Calculated properties

* MgPd₂Cu, slab model of the (110) surface, about 11 Å thick, with Al for the outermost Cu: vdW-DF electron work function 4.1 eV